Computed values

- KLiTa2O6 (space group R3, no. 146), at 3 GPa: DFT-PBE theoretical Eg 2.9 eV
- AlBN2 (space group P3m1, no. 156), (0001)-plane biaxial strain: +3%: GLLB-SC theoretical Eg 6.2 eV
- NaLaZr2O6 (space group Imm2, no. 44), (001)-plane biaxial strain: +1.2%: HSE06@PBE theoretical Eg 5.7 eV
- SrPbZr2O6 (space group Pmm2, no. 25): hybrid DFT (HSE06) theoretical Eg 4.6 eV
- NaMnH3 (space group Pm-3m, no. 221): PBE0 (remark: not the ground state) theoretical Eg 3.3 eV
- vacancy-ordered double perovskite rubidium hexachlorotitanate(IV): DFT (r2SCAN) theoretical Eg 2.6 eV
- RbPbBr3 (space group Pm-3m), on the lattice of RbCdBr3: DFT (r2SCAN) theoretical Eg 0.9 eV
- Zn3SeTe2 (space group P3m1, no. 156): rSCAN theoretical Eg 1.1 eV
- SrMgH4 (space group Cmc21, no. 36), at 6 GPa: mBJ theoretical Eg 4.2 eV
- Sr2PbZrO6 (space group Fm-3m): HSE06@PBE theoretical Eg 4.4 eV
- ZnIn2Te4 (space group I-4), +0.5% biaxial strain in the (001) plane: HSE06@PBE theoretical Eg 1.7 eV; vs lab value: unstrained ZnIn2Te4 (I-4): band gap 1.4 eV (indirect, photoconductivity)
- SnSi2 (space group P6/mmm, no. 191), at 3 GPa: DFT-PBEsol theoretical Eg 0.0 eV